DFT results

Q: What does PBEsol at r2SCAN's lattice give for C on Si's site next to F on O's site in α-quartz SiO2 (P3221) (charge 0, C1 symmetry)?
A: The average C–O bond length over 3 bonds to the defect C is 1.364 Å and the d(F–Si) at the defect is 1.585 Å.

Task: estimate the r2SCAN meta-GGA result for a Zn atom (bonded to 3 O; 3.45 Å from the defect) at interstitial H (charge -1; as H on metal; nearest metals In at 1.9 Å, In at 2.1 Å, Ga at 3.1 Å, Zn at 3.3 Å and Zn at 3.5 Å) in a-InGaZnO₄ at a low density of 5.24 g/cm³ (remark: such values missed their lab check; a learned potential made the glass; usually not the lowest form at this charge).
Answer: ⁶⁷Zn NMR quadrupolar coupling parameter C_Q 53.4 MHz and η (EFG) 0.53